Relaxed structures from a DFT study of Ni at the Σ11 (113)[1-10] symmetric tilt grain boundary in bcc Mo

They can include metastable forms and reference structures, such as a clean host or a free molecule. Learned potentials proposed many of the starting structures, and made any amorphous part.

A bicrystal and its third vector (Mo167Ni), relaxed in r2SCAN:
168
Lattice="6.6838 7.3892 -0.0079 -6.6838 7.3892 -0.0079 0 -0.0289 27.092" pbc="T T T"
Mo -1.113 4.393 0.204
Mo 3.342 4.393 0.21
Mo -5.567 7.182 0.17
Mo -1.116 7.182 0.163
Mo 3.342 7.171 0.169
Mo 1.114 11.783 0.204
Mo -1.116 1.75 0.409
Mo -3.341 9.142 0.375
Mo 1.117 9.139 0.401
Mo -3.341 6.427 1.477
Mo 1.113 6.426 1.467
Mo 5.571 6.426 1.475
Mo -3.341 3.715 1.679
Mo 1.114 3.714 1.671
Mo -1.113 11.103 1.671
Mo -5.569 8.518 2.285
Mo -1.114 8.518 2.293
Mo 3.342 8.52 2.285
Mo -1.114 5.719 2.753
Mo 3.342 5.719 2.762
Mo 1.115 13.109 2.753
Mo -1.113 3.08 3.095
Mo -3.341 10.467 3.081
Mo 1.114 10.469 3.087
Mo -3.341 7.795 3.657
Mo 1.114 7.796 3.658
Mo 5.571 7.796 3.658
Mo 1.115 5.051 4.149
Mo -1.113 12.441 4.149
Mo -3.341 5.054 4.158
Mo 1.116 2.412 4.578
Mo -1.115 9.801 4.578
Mo 3.343 9.802 4.573
Mo -5.57 7.095 5.09
Mo -1.113 7.095 5.082
Mo 3.343 7.096 5.082
Mo -1.114 4.413 5.552
Mo 3.343 4.41 5.562
Mo 1.115 11.802 5.552
Mo -1.113 1.747 6.005
Mo -3.341 9.133 5.997
Mo 1.114 9.136 5.997
Mo -3.341 6.439 6.502
Mo 1.114 6.439 6.484
Mo 5.572 6.439 6.492
Mo 1.114 3.747 6.976
Mo -3.341 3.755 6.984
Mo -1.112 11.136 6.976
Mo 3.343 8.454 7.446
Mo -5.568 8.451 7.45
Mo -1.115 8.451 7.458
Mo -1.118 5.755 7.947
Mo 3.343 5.752 7.941
Mo 1.119 13.144 7.947
Mo -1.116 3.088 8.392
Mo -3.341 10.466 8.398
Mo 1.117 10.477 8.384
Mo 1.108 7.801 8.845
Mo 5.577 7.801 8.845
Mo -3.341 7.799 8.865
Mo -3.341 5.086 9.378
Mo 1.113 5.074 9.352
Mo -1.112 12.464 9.352
Mo 1.115 2.446 9.821
Mo -1.113 9.835 9.821
Mo 3.343 9.851 9.796
Mo -5.554 7.079 10.288
Mo -1.128 7.079 10.28
Mo 3.343 7.086 10.252
Mo -1.109 4.428 10.888
Mo 3.343 4.408 10.888
Mo 1.111 11.817 10.888
Mo -1.123 1.78 11.173
Mo -3.341 9.137 11.223
Mo 1.125 9.17 11.165
Mo 1.132 6.351 11.579
Mo 5.554 6.351 11.587
Mo -3.341 6.378 11.714
Mo -3.341 3.799 12.299
Mo 1.11 3.775 12.309
Mo -1.108 11.164 12.309
Mo 3.343 8.437 12.437
Mo -5.577 8.432 12.461
Mo -1.105 8.432 12.469
Mo 1.125 7.626 13.697
Mo 5.561 7.626 13.697
Ni -3.341 7.758 13.685
Mo -3.341 10.408 13.741
Mo 1.123 10.383 13.749
Mo -1.121 2.994 13.757
Mo 3.343 5.633 13.986
Mo -1.226 5.707 14.021
Mo 1.228 13.096 14.021
Mo -5.555 8.285 14.971
Mo -1.128 8.285 14.979
Mo 3.343 8.319 15.009
Mo 1.111 3.633 15.201
Mo -1.11 11.022 15.201
Mo 3.343 11.025 15.209
Mo -3.341 6.234 15.674
Mo 1.112 6.216 15.797
Mo 5.574 6.216 15.805
Mo -3.341 8.994 16.225
Mo -1.121 1.633 16.305
Mo 1.122 9.022 16.297
Mo -1.121 4.282 16.603
Mo 3.343 4.263 16.63
Mo 1.122 11.671 16.603
Mo -5.559 6.937 17.177
Mo -1.123 6.937 17.169
Mo 3.343 6.936 17.194
Mo 1.111 2.291 17.655
Mo -1.109 9.68 17.655
Mo 3.343 9.688 17.682
Mo -3.341 4.932 18.107
Mo 1.114 4.934 18.098
Mo -1.112 12.323 18.099
Mo -3.341 7.638 18.562
Mo 1.11 7.638 18.595
Mo 5.575 7.638 18.595
Mo -3.341 10.32 19.048
Mo -1.113 2.936 19.09
Mo 1.115 10.325 19.082
Mo -1.116 5.606 19.511
Mo 3.342 5.604 19.526
Mo 1.117 12.995 19.511
Mo -5.567 8.299 19.998
Mo -1.116 8.299 20.006
Mo 3.343 8.299 20.014
Mo 1.116 3.6 20.486
Mo -1.115 10.989 20.486
Mo 3.342 10.995 20.495
Mo -3.341 6.284 20.973
Mo 1.112 6.285 20.97
Mo 5.573 6.285 20.978
Mo -3.341 8.984 21.442
Mo -1.113 1.596 21.462
Mo 1.114 8.985 21.454
Mo -1.113 4.267 21.913
Mo 3.342 4.263 21.915
Mo 1.114 11.656 21.913
Mo -5.569 6.938 22.374
Mo -1.113 6.938 22.366
Mo 3.342 6.938 22.38
Mo 1.116 2.27 22.879
Mo -1.115 9.659 22.879
Mo 3.342 9.66 22.883
Mo -3.341 4.899 23.333
Mo 1.114 4.893 23.325
Mo -1.113 12.282 23.325
Mo -3.341 7.649 23.765
Mo 1.113 7.651 23.779
Mo 5.572 7.651 23.779
Mo -1.114 2.931 24.418
Mo -3.341 10.319 24.401
Mo 1.115 10.32 24.41
Mo -1.113 5.574 24.712
Mo 3.342 5.573 24.717
Mo 1.114 12.963 24.712
Mo -5.569 8.384 25.112
Mo -1.114 8.384 25.119
Mo 3.342 8.386 25.126
Mo 1.114 3.573 25.838
Mo -1.113 10.963 25.838
Mo 3.342 10.964 25.839
Mo -3.341 6.311 25.987
Mo 1.114 6.311 25.977
Mo 5.571 6.311 25.985
